N vacancy in the near-interface region of SiO2 on polar-face GaN, 3.9 Å inside GaN from its Ga-polar (0001) interface with SiO2 (interface 1), bonded to 4 Ga / TASK (remark: one site in one model; the same calculation in HSE06 missed its lab check) / transition level above valence band of GaN (+1/0): 2.42 eV / transition level above valence band of GaN (0/-1): 2.34 eV
an N vacancy near the interface of Al2O3 on GaN(0001), 1.5 Å into the GaN from interface 1, the Ga face, (0001), of GaN against Al2O3, at a site bonded to 4 Ga / TASK (remark: one site in one model; the defect moves or rebonds away from this site; includes a wider rearrangement of the stack; not converged with the cell's size; the same calculation in HSE06 missed its lab check) / transition level above valence band of GaN (+3/+1): 0.99 eV
a Ga dangling bond (backed by three N) near the interface of Si3N4 on the polar faces of GaN, 0.6 Å into the GaN from interface 1, the Ga face, (0001), of GaN against Si3N4 / HISS (remark: one site in one model; a metastable level in HSE06; the defect moves or rebonds away from this site; the same calculation in HSE06 failed its lab check on Si and SiC) / transition level above valence band of GaN (0/-1): 2.69 eV
V_N near the Al0.25Ga0.75N/GaN(0001) interface, with the Al0.25Ga0.75N pseudomorphic, 3.5 Å inside Al0.25Ga0.75N, measured from interface 1 with the Ga-polar (0001) face of GaN, bonded to 1 Al and 3 Ga / HISS (remark: one site in one model; a metastable level in HSE06; the same calculation in HSE06 missed its lab check) / transition level above valence band of GaN (+3/+2): 1.14 eV / transition level above valence band of GaN (+2/+1): 0.96 eV
Ga dangling bond (backed by three N) with Ge in place of the Ga near the interface of Al2SiO5 on GaN(0001), 0.8 Å inside GaN from interface 1, Al2SiO5/GaN on the (0001) Ga face / TASK (remark: one site in one model; the same calculation in HSE06 missed its lab check) / transition level above valence band of GaN (+2/+1): 0.63 eV / transition level above valence band of GaN (+1/0): 1.30 eV